Calculated properties

ZB indium phosphide, calculated under the RTA at a temperature of 300 K
functional: HSE06 (partly with r2SCAN force constants) + Boltzmann transport (3- and 4-phonon and isotope scattering)
phonon frequency at 10% cumulative lattice thermal conductivity: 0.51 THz
phonon frequency at 50% cumulative lattice thermal conductivity: 1.5 THz
phonon frequency at 90% cumulative lattice thermal conductivity: 2.9 THz

monoclinic gallium oxide, beryllium on the gallium site, tetrahedrally coordinated Ga site, q = -1, defect density 1e20 cm⁻³, at 300 K, within the relaxation time approximation, without free-carrier scattering
functional: PBEsol (partly with r2SCAN force constants) + T-matrix and Boltzmann transport
remark: the same calculation in r2SCAN missed its lab check on dopants that give free carriers; the defect's scattering is probably a little low; the change in the bonds probably reaches beyond the atoms calculated
phonon frequency at 50% cumulative lattice thermal conductivity: 2.1 THz
phonon mean free path ℓ at which the normalised accumulated κ is 50%: 82 nm